First-principles data

Crystal & Case & Functional & Remark & Result \\
\hline
OSG network (SiCOH) of composition Si32C16O48H32 whose bridging units are 25% CH2 & one Ar atom, one cell's bottleneck, ring composition 10 Si, 3 C, 7 O, center 1.68 Å from the nearest unperturbed host atom, shortest guest–host distance 2.31 Å (Ar–H) & rev-vdW-DF2 on r²SCAN+rVV10 geometries & not checked against measurements; the glass is a bond-switching model & permeation barrier (highest point on the lowest-barrier path through the glass, relative to the free gas) 1.21 eV; activation energy for diffusion, from the most stable site to the top of the easiest path through the glass 1.47 eV \\
amorphous Nb2O5 & one Ne atom, at one cell's bottleneck, in a ring of 6 Nb and 6 O atoms, centred 2.04 Å from the nearest atom of the undisturbed glass, closest contact Ne to O 2.56 Å & rev-vdW-DF2 on r²SCAN+rVV10 geometries & not checked against measurements; a learned potential made the glass; bonds of the glass change & permeation barrier (highest point on the lowest-barrier path through the glass, relative to the free gas) 0.32 eV; activation energy for diffusion, from the most stable site to the top of the easiest path through the glass 0.41 eV \\
hydrogenated amorphous SiC with 42 atomic percent hydrogen (simulated as Si40C44H60) & one Ne atom & rev-vdW-DF2 on r²SCAN+rVV10 geometries & not checked against measurements; the glass is a bond-switching model & median activation energy of permeability for 5 model cells (peak of the lowest-barrier path across the glass, gas-phase reference) 1.02 eV; migration barrier from the lowest-energy site to the highest saddle point on the most favorable path through the glass, median across 5 simulation cells 1.06 eV \\
porous carbon-doped oxide (SiCOH) with a methyl-to-silicon ratio of 2:3 (Si27C18O45H54 supercell) & one H2 molecule, single-cell bottleneck, center-to-nearest-atom distance 2.85 Å in the pristine glass, closest gas–glass approach 2.73 Å between H and H & r²SCAN on r²SCAN+rVV10 geometries & not checked against measurements; the glass is a bond-switching model; the gas only turns or shifts at the saddle; a lower path may be missing; the top is approximate, as no saddle converged & permeation barrier (highest point on the lowest-barrier path through the glass, relative to the free gas) 0.00 eV; activation energy for diffusion, from the most stable site to the top of the easiest path through the glass 0.04 eV \\
Si36O75H6 model of amorphous SiO2 with a 1:6 OH-to-Si ratio & one N2 molecule, diffusion bottleneck in a single cell, its center 0.96 Å from the closest atom of the guest-free glass, closest contact d(N–H) = 2.12 Å & rev-vdW-DF2 on r²SCAN+rVV10 geometries & not checked against measurements; the glass is a bond-switching model; the barrier is only a lower bound for its path & permeation barrier (highest point on the lowest-barrier path through the glass, relative to the free gas) 0.79 eV; activation energy for diffusion, from the most stable site to the top of the easiest path through the glass 0.99 eV \\
densified amorphous SiO2 & one CH4 molecule, at one cell's bottleneck, in a ring of 7 Si and 7 O atoms, centred 1.84 Å from the nearest atom of the undisturbed glass, closest contact H to O 1.99 Å & r²SCAN+rVV10 & not checked against measurements; the glass is a bond-switching model & permeation barrier (highest point on the lowest-barrier path through the glass, relative to the free gas) 3.42 eV; activation energy for diffusion, from the most stable site to the top of the easiest path through the glass 3.02 eV; ΔE_ZPE for the barrier to permeation 0.21 eV \\
B- and P-doped silica glass with B:P:Si = 3:2:14 (simulated as Si28B6P4O75) & one H2 molecule, one cell's bottleneck, 5 Si/1 B/1 P/7 O ring, center 2.1 Å from nearest pristine-glass atom, min. contact 2.38 Å (H–O) & r²SCAN on r²SCAN+rVV10 geometries & not checked against measurements; the glass is a bond-switching model & permeation barrier (highest point on the lowest-barrier path through the glass, relative to the free gas) 0.33 eV; activation energy for diffusion, from the most stable site to the top of the easiest path through the glass 0.36 eV \\
non-crystalline SiCN hydrogenated to 39 at.% H (cell formula Si36N22C28H54) & one H2O molecule & r²SCAN+rVV10 & not checked against measurements; the glass is a bond-switching model; for the intact gas, which may also react with the glass & median activation energy of permeability for 5 model cells (peak of the lowest-barrier path across the glass, gas-phase reference) -0.02 eV; zero-point-corrected permeation barrier (maximum along the most favorable pathway through the glass, referenced to the isolated gas-phase species, median of 5 simulation cells) 0.06 eV; migration barrier from the lowest-energy site to the highest saddle point on the most favorable path through the glass, median across 5 simulation cells 0.64 eV; diffusion barrier including zero-point energy, from the lowest-energy site to the top of the easiest path through the glass (median over 5 cells) 0.63 eV \\